Simulation summary

DFT-PBEsol predicts that Be2 Mg1 S5 Zn2 in R3m, no. 160 has a B0 of 78 GPa.

DFT-PBEsol gives Bi2 Ti1 Zr6 in P6̄2m, no. 189 a B0 of 101 GPa.

MACE-MPA-0 (machine-learned potential) predicts that Ba1 In1 Pt1 Zn1 in R3m, no. 160 has a B0 of 52 GPa.

PET-OMAD-S+D3(BJ) (machine-learned potential) predicts that ordered ZnS₀.₄Se₀.₂Te₀.₄ in R3m, no. 160 has a B0 of 64 GPa.